monoclinic MoWS2Se2 (#6), free-standing 2D crystal, layer count 1; PBE+D3(BJ) (remark: doubtful); ionization energy 5.88 eV
perovskite ZrBaS3 (#62), (001) facet, 7.0 Å thick layer; DFT (PBE); ionization energy 5.93 eV
rock salt SrS (#225), (110) facet, 16.9 Å thick layer; SCAN; ionization energy 4.29 eV
trigonal Zn2SrSb2 (#164), (10-11) facet, 10.4 Å thick layer; r²SCAN+D4; ionization energy 4.35 eV
Sn2SeTe (R-3m), (11-20) surface, 8.7 Å film; DFT (PBEsol); ionization energy 4.53 eV
alpha-GaF3, (10-10) facet, 7.2 Å thick layer; DFT (PBE); ionization energy 9.56 eV
orthorhombic SnGeSe2 (#36), (110) facet, 8.3 Å thick layer; DFT (LDA); ionization energy 4.71 eV
orthorhombic GeSi5 (#44), (010) facet, H-terminated 17.4 Å slab; DFT (PBEsol); ionization energy 4.51 eV
rhombohedral LaCsNF (#160), (11-20) facet, 3.9 Å thick layer; DFT (PBE); ionization energy 2.19 eV
wurtzite BP (P63mc), (10-10) surface, 8.3 Å film; HSE06+D3(BJ); ionization energy 5.58 eV
orthorhombic GeSiO4 (#65), (100) facet, 6.1 Å thick layer; DFT (r2SCAN); ionization energy 8.61 eV
monoclinic MoSeTe (#8), free-standing 2D crystal, number of layers: 2; PBE+D3(BJ) (remark: doubtful); ionization energy 4.16 eV